{"compound": "Cs₂Pb₂Cl₃Br₃", "space_group": "Cm", "system": "+1.6% biaxial strain parallel to (100)", "method": "PBEsol", "mean electron mass [m_e]": 0.26}
{"compound": "GeSi₂N₄", "space_group": "Imma", "system": "+1.6% (001) biaxial strain, out-of-plane dimension fixed", "method": "GFN1-xTB (tight binding)", "mean electron mass [m_e]": 0.36}
{"compound": "TlGeBrI2", "space_group": "Cm", "method": "r²SCAN", "mean electron mass [m_e]": 0.23}
{"compound": "Hf2TiVO8", "space_group": "Cm", "method": "PBE", "remark": "doubtful", "mean electron mass [m_e]": 6.41}